compound; case; theory; remark; d_min(Ga–O) [Å]; longest Ga-O bond distance [Å]; bond length between surface Ga and adsorbate N [Å]
amorphous InGaZnO4 with 6.9 OH per nm²; "surface Ga atom (bonded to 3 O, and to N of the adsorbate; 1.2 Å below the adsorbate-free surface's top heavy atom) beside the adsorbed product of the step O-Ti(NMe2)3* + H2O → O-Ti(NMe2)2(OH)* + HNMe2 (earlier: Ti(NMe2)4 binds at O-H and loses NMe2 as HNMe2), coverage 0.86 per nm²"; r2SCAN+rVV10; "one small patch, and a learned potential made the glass; the surface is metastable, as it has a lower form; the product may have lower forms"; 1.83; 1.90; 1.95